Simulation summary

With r2SCAN-L, we obtain for CoPd$_{2}$ (Pnma) a magnetization M of 0.87 Bohr magnetons per atom.
Calculations on TiRuAl (Amm2) (+3% uniaxial strain along [001]) with r²SCAN yield a cell parameter a of 7.922 Å, a b-axis length of 5.174 Å, a length of lattice vector c of 9.083 Å, a crystal density of 6.277 g/cc, a mean nearest-neighbor separation of 2.574 Å and a min. Ti–1NN distance of 2.663 Å.
With HSE06, we obtain for ZnSiSe (P3m1) (at the lattice parameters of ZnGeSe) a computed band gap of 0.00 eV.
Calculations on Ru$_{6}$Cd$_{5}$P (Immm) (at p = 10 GPa) with r²SCAN yield a magnetization M of 0.34 Bohr magnetons per atom.
With r2SCAN+D3(BJ), we obtain for CaZnAsI (R$\bar{3}$m) (under +3.6% shear between [1$\bar{1}$00] and [0001]) a direction-averaged hole mass m$_{h}$ (harmonic mean) of 0.320 mₑ, a strain energy per atom of 0.784 meV/atom and a tangential stress of 0.227 GPa.
Calculations on Ag$_{2}$CuAl (P4/mmm) with r²SCAN yield a Debye characteristic temperature from elastic data of 276.6 K.
Calculations on Mn$_{3}$IrRhS$_{8}$ (Cm) (at p = 4 GPa) with rMS-RPBEl yield an average DOS within approximately ±0.4 eV of the Fermi level of 0.246 states/eV per atom, a near-E$_{F}$ spin polarization of 24.88 % and a largest atomic spin magnetic moment of 4.129 μB.
Calculations on ZrRuCoGe (F$\bar{4}$3m) with PET-OMat-S (machine-learned potential) yield a lowest q = 0 optical phonon frequency ν$_{opt}$ (minus sign if imaginary) of 169.6 1/cm.
Calculations on Ba$_{2}$PbMoO$_{6}$ (C2/m) with LAK (remark: doubtful: it includes the strain energy of another functional's geometry) yield a formation energy of -2.53 eV atom⁻¹.
Calculations on Au3Sn (Fm-3m) with PBEsol yield an average DOS within approximately ±0.2 eV of the Fermi level of 0.206 states/eV per atom, a c$_{11}$ of 115.3 GPa, a c$_{12}$ of 127.8 GPa and a c$_{44}$ of 23.57 GPa.
With rev-vdW-DF2, we obtain for niobium diselenide (P6$_{3}$mc) an average DOS within approximately ±0.4 eV of the Fermi level of 0.743 states/eV per atom.
Calculations on NbCdI4 (C2/m) with rev-vdW-DF2 yield an average volume per atom of 33.6 Å³/atom.